Computed values

Within r²SCAN, alpha-aluminum phosphate (-1.6% (11-20) biaxial strain) is found to have a unit cell dimension a of 4.900 Å, a c-axis lattice parameter of 10.79 Å, a D$_{calc}$ of 2.678 g/cm3, a shortest bond length from Al to its first coordination sphere of 1.732 Å and a distance from Al to its farthest first-shell neighbor of 1.742 Å. In experiments on unstrained AlPO4 (berlinite, P3121), a = 4.92, c = 10.91 Å. In experiments on unstrained AlPO4 (berlinite, hexagonal, P3121), the density is 2.618 g/cm³ (X-ray). LiCaLaHf3O9 (P3m1) was studied in MACE-MPA-0 (machine-learned potential), where its minimum optical phonon frequency ω$_{min}$ at the Γ point (imaginary modes negative) equals -180.5 cm^-1. Within GFN1-xTB (tight binding), anatase titanium dioxide (uniaxially strained by -1.2% along [001]) is found to have a minimum optical phonon frequency ω$_{min}$ at the Γ point (imaginary modes negative) of -46.87 cm^-1. orthorhombic NiPtSi$_{2}$ (Pmc2$_{1}$) was studied in PBE, where its cell volume per atom equals 13.8 Å³ per atom. trigonal ordered Si$_{0.5}$Ge$_{0.5}$ (P3m1) (uniaxially strained by -0.5% along [1-100]) was studied in PBE, where its cell volume per atom equals 22.0 Å³ per atom. Within PBE, orthorhombic InAu$_{2}$ (Amm2) is found to have a density of states within about 0.2 eV of the Fermi energy of 0.275 states/eV per atom. rhombohedral SnCrF$_{6}$ (R-3) was studied in PBEsol, where its D$_{calc}$ equals 3.940 g/cm3, its average nearest-neighbor distance ⟨d$_{NN}$⟩ equals 1.959 Å, its unit cell dimension a equals 5.452 Å, its c-axis lattice parameter equals 13.98 Å and its avg. NN distance at the Cr site (6 neighbors) equals 1.941 Å. tetragonal ordered Sc$_{0.5}$Ga$_{0.5}$N (P4/mmm) was studied in r²SCAN, where its cell volume per atom equals 10.5 Å³ per atom.